Computed values

Crystal	Space group	Functional	Remark	Highest zone-center phonon [cm⁻¹]
Ti4CuGa	I422	PBEsol	without LO-TO splitting	349